At the r²SCAN level, Ag1 Au2 Cu1 (Pmm2) shows a free-carrier plasma frequency of 7.91 eV, a root-mean-square Fermi velocity of 12.1 ×10⁵ m/s, an electrical resistivity times electron MFP of 9.91 ×10⁻¹⁶ Ω m², a lowest Drude plasma frequency of 7.69 eV, a maximum plasma frequency of 8.20 eV and a ρ_0λ along the best axis of 9.79 ×10⁻¹⁶ Ω m².
At the r²SCAN level, P1 Rh1 Y1 (I4₁md) shows a calculated bandgap of 0.00 eV.